Simulation summary

1. rhombohedral C<sub>2</sub>CrMo<sub>2</sub> (R-3m): SevenNet-l3i5 (machine-learned potential) bulk modulus 303 GPa